Computed values

Compound	Space group	System	Method	Result
monoclinic YSnNbO6	P21/c	-	DFT-r2SCAN	volume per atom 12.3 A^3/atom
rhombohedral Pb2Zr6N5	R-3m	-	r2SCAN+rVV10	volume per atom 15.6 A^3/atom
rhombohedral Bi2GeTe4	R-3m	(0001) surface plane	r2SCAN+rVV10	ionization potential (IP) 5.40 eV
cubic Ti3VCo2O	Fd-3m	(1 1 1) surface plane	DFT-PBEsol	surface energy σ 2.50 J/m²